First-principles data

HSE06 predicts that InSb3Se4Te2 in R3m has a calculated band gap of 0.60 eV.
PET-OMat-S (machine-learned potential) gives As₃GaIn₄P₂ in R3m, no. 160 (remark: without LO-TO splitting) a highest zone-center phonon frequency of 309 cm⁻¹.
r²SCAN predicts that Ca₃O₇Sn₂ in Cmmm, no. 65 (remark: without LO-TO splitting) has a highest zone-center phonon frequency of 866 cm⁻¹.
PBEsol gives Ga₂STe₂ in Imm2, no. 44 a lowest optical phonon at the zone centre (negative if imaginary) of 60.37 cm⁻¹, a mean lattice thermal conductivity at 300 K of 4.451 W/(m K) and a mean lattice thermal conductivity at 300 K with a single isotope of each element of 4.534 W/(m K).